DFT results

[DFT (PBEsol)] NbP (niobium phosphide) (I4_1md, no. 109), -3% strain applied along the [110] axis: strain-induced change in total energy = 18.02 meV/atom, uniaxial stress σ (positive in tension) = -12.43 GPa